| Compound | Symmetry | Case | Theory | Remark | Result |
|---|---|---|---|---|---|
| Langmuir–Hinshelwood reaction between Mo(NH)F$_{5}$* and H* giving Mo(NH)F$_{4}$* and HF* on Mo/N-terminated beta-Mo$_{2}$N(001) | - | - | optB88-vdW//rev-vdW-DF2 | this method puts whole depositions too far uphill | reaction energy relative to isolated adsorbed species, without coadsorbate interactions -0.69 eV |
| a-InGaZnO$_{4}$ (cooling rate 270 K/ps) | - | Zn atom (neighbours O at 1.91, 1.97, 1.98, 2.16 and 2.47 Å; nearest metal In at 2.99 Å), pristine, quenched model 1 | r2SCAN ΔSCF | not checked against measurements; a learned potential made the glass | E$_{B}$(Zn 2p) − ⟨E$_{B}$(Zn 2p, defect-free film)⟩ 0.31 eV |
| isolated neutral Ru–Re diatomic system | - | lowest-energy electronic solution found, vs. two non-interacting atoms | scalar-relativistic ωB97M-V | not checked against measurements | energy relative to the separated atoms at R = 0.35 Å 10939.3 eV; energy relative to the separated atoms at R = 0.4 Å 7488.8 eV; energy relative to the separated atoms at R = 0.45 Å 5200.5 eV; energy relative to the separated atoms at R = 0.5 Å 3665.7 eV; energy relative to the separated atoms at R = 0.6 Å 1964.2 eV; energy relative to the separated atoms at R = 0.7 Å 1122.2 eV |
| 2H-WSe$_{2}$ | - | silver interstitial defect | HSE06 | a lower state may be missing; this method missed its lab check | max. stable charge state q 1 e; q$_{min}$ (lowest stable charge state) 0.00 e |
| gas-phase dissociative ionization e⁻ + Me-amd → CH3NC(CH3)N⁺ (rearranged) + CH3 + 2 e⁻ | - | parent molecule: the neutral radical of the N,N'-dimethylacetamidinato ligand | B2GP-PLYP-D3(BJ)//ωB97X-D3(BJ) | not checked against measurements | 0 K thermochemical limit for the reaction 9.60 eV |
| amorphous InGaZnO_x (In/Ga/Zn molar ratio 2/1/1) | - | O atom (bonded to 4 In at 2.13 to 2.22 Å), pristine, quenched model 4 | r2SCAN with semicore states | such values missed their lab check; a learned potential made the glass | NQCC C_Q for ¹⁷O 1.41 MHz |
| InP(110) slab, initially bare, with H surface coverage of 12.2 atoms per square nanometre | - | removal of one surface atom as PH3(g), A = 1.47 nm² per surface cell | HSE06//r2SCAN+rVV10 | not checked against measurements; a rebuilt layer, which a real surface needn't reach; an upper bound | removal energy at the easiest site found, with any ligands taken from the surface 0.12 eV |
| amorphous In-Ga oxide (In:Ga = 3:1) | - | O atom (bonded to 2 In and 1 Ga; 3.47 Å from the defect) at an O vacancy (charge +2; the missing O was bonded to 2 In and 1 Ga; nearest metals In at 2.5 Å, In at 2.6 Å, Ga at 2.9 Å, Ga at 3.1 Å and In at 3.5 Å) | LAK on r2SCAN geometries | such values missed their lab check; a learned potential made the glass | NQCC C_Q for ¹⁷O 5.16 MHz |
| indium gallium oxide (amorphous, 1 In per 5 Ga) | - | O atom (bonded to 3 Ga; 2.88 Å from the defect) at interstitial H (charge -1; as H on metal; nearest metals Ga at 1.6 Å, Ga at 2.6 Å, Ga at 3.1 Å, Ga at 3.2 Å and Ga at 3.3 Å) | LAK on r2SCAN geometries | such values missed their lab check; a learned potential made the glass; usually not the lowest form at this charge | NQCC C_Q for ¹⁷O 5.49 MHz |
| gaseous ZrEt | - | name: ethylzirconium | ωB97M-V//ωB97X-D3(BJ) | a ground state's spin is unsure | multiplicity of the electronic ground state 2 |
| lone ruthenium adatom on the graphene surface | - | - | rev-vdW-DF2 | the same calculation in r2SCAN+rVV10 missed its lab check on metal adatoms | adsorption energy referenced to the isolated gas-phase atom (negative if bound) -1.831 eV |
| AlN (wurtzite), La content 16.7% of cation sites | - | (0001) growth plane, +2% biaxial strain, one quasi-random Al$_{40}$La$_{8}$N$_{48}$ simulation cell, free of domain walls | r2SCAN+rVV10 | not checked against measurements | 33 component of the piezoelectric stress tensor e 1.50 C/m2; 31 component of the piezoelectric stress tensor e -0.48 C/m2; 15 component of the piezoelectric stress tensor e -0.43 C/m2; piezoelectric stress constant e$_{31}$,f of a clamped thin film -1.01 C/m2 |
| CF$_{3}$CH$_{2}$OCF$_{2}$⁺ + CHF$_{2}$⁻ channel in the electron-impact ion-pair dissociation of gas-phase CF$_{3}$CH$_{2}$OCF$_{2}$CHF$_{2}$ | - | parent molecule: 1,1,2,2-tetrafluoroethyl 2,2,2-trifluoroethyl ether | ωB97M-V//ωB97X-D3(BJ) | not checked against measurements | 0 K thermochemical limit for the reaction 10.81 eV |
| bulk Al2O3 | R-3c | etch reaction 1/2 Al2O3(s) + 3 CF3COOH(g) → Al(CF3COO)3(g) + 1.5 H2O(g) | r2SCAN+rVV10 | - | overall ΔE per removed atom 0.83 eV |
| shorted BaTiO$_{3}$ FeCAP (P4mm phase, (001) orientation) with SrO-terminated SrRuO$_{3}$(001) on both sides | - | 17 cation planes thick, ending in TiO2, cubic perovskite SrRuO3 strained to fit the film, abrupt single-domain model, with Hf in place of all the outermost cations at its top interface, polarized away from the top interface | r2SCAN+rVV10 | not checked against measurements | out-of-plane electric field E$_{z}$ inside the film (negative if antiparallel to P) -2.1 MV/cm |
| a free-standing (011) film of 12 cation layers cut from non-polar orthorhombic (Pbcn) Hf0.5Zr0.5O2 | - | indexed on a 4.9 × 5.7 × 5.2 Å cell, Hf and Zr in alternate planes, bare | r2SCAN+rVV10 | not checked against measurements | interlayer spacing between cation layers 1 and 2 (numbered from the surface with the higher vacuum level) 1.555 Å; interlayer spacing between cation layers 2 and 3 (numbered from the surface with the higher vacuum level) 1.963 Å; interlayer spacing between cation layers 3 and 4 (numbered from the surface with the higher vacuum level) 1.999 Å; interlayer spacing between cation layers 4 and 5 (numbered from the surface with the higher vacuum level) 1.873 Å; interlayer spacing between cation layers 5 and 6 (numbered from the surface with the higher vacuum level) 1.906 Å; interlayer spacing between cation layers 6 and 7 (numbered from the surface with the higher vacuum level) 1.949 Å |